| Compound | Functional | Remark | Result |
|---|---|---|---|
| rhodium dioxide/4H-SiC(000-1) interface | DFT-r2SCAN | - | interface energy per unit area -4.27 J m-2 |
| a-Dy0.7Hf0.3O1.2N0.3 in contact with gallium nitride | r2SCAN with hybrid band edges | a learned potential made the glass; this method failed a lab check: barrier for electrons; 4f levels left out | conduction-band offset ΔEc (barrier for electrons) 1.191 eV |
| crystalline Ru on amorphous HfSiO4 with 2 O/nm² between them | DFT-r2SCAN | a learned potential made the glass; this method failed its lab check | effective work function 5.349 eV |
| cubic potassium(100) on cubic lanthanum bismuthide (100) | r2SCAN+rVV10 | - | ideal work of separation (W_sep) 0.43 J m-2; minimum distance across the interface d_min 3.48 Å; work function of K minus that of LaBi -1.60 eV |
| orthorhombic dicalcium stannide (100) on orthorhombic magnesium dititanate (110) | r2SCAN+rVV10 | - | ideal work of separation (W_sep) 1.29 J m-2; minimum distance across the interface d_min 2.21 Å; interface dipole potential -0.93 eV |
| hexagonal titanium(0001) on cubic cadmium selenide (110) | r2SCAN+rVV10 | - | minimum distance across the interface d_min 2.49 Å; interface dipole potential 0.35 eV |
| Er3Si5/silicon(111) interface, with segregated Bi | r2SCAN with HSE06 band edges | this method failed its lab check; 4f levels left out | ΦBn 0.05 eV; ΦBp 1.07 eV |
| InAs0.375P0.4375Sb0.1875/gallium antimonide heterostructure on a (001) GaSb substrate | HSE06 + SOC | - | conduction band lineup (GaSb measured from InAs0.375P0.4375Sb0.1875) 0.652 eV; valence band lineup (InAs0.375P0.4375Sb0.1875 measured from GaSb) -0.515 eV; calculated band gap of InAs0.375P0.4375Sb0.1875 0.452 eV; calculated band gap of GaSb 0.589 eV |
| Sc3In/aluminum nitride (000-1) interface | DFT-r2SCAN | - | interface energy per unit area -0.36 J m-2 |
| P63/mmc Be(0001) on Cc Ga2Se3(010) | r2SCAN+rVV10 | - | minimum distance across the interface d_min 2.30 Å; interface dipole potential 1.00 eV |
| tetragonal Hf3Si2(100) on tetragonal zirconium dihydride (101) | r2SCAN+rVV10 | - | ideal work of separation (W_sep) 2.55 J m-2; minimum distance across the interface d_min 2.01 Å; work function of Hf3Si2 minus that of ZrH2 0.15 eV |
| Ag(001) on LaAlO3(10−14) (rhombohedral perovskite structure) | r2SCAN+rVV10 | this method failed a lab check: a work of adhesion's change between two substrates | separation work 0.83 J m-2; min(W_sep, 2γ_metal) 0.83 J m-2; equilibrium contact angle 111 deg |